When 10 nm of TiN with Σ5(210) boundaries lined with Sc is calculated with DFT-PBE, the copper solution energy E_sol is 0.832 eV, the Cu migration barrier is 0.979 eV and the grain boundary formation energy is 1.63 J m-2.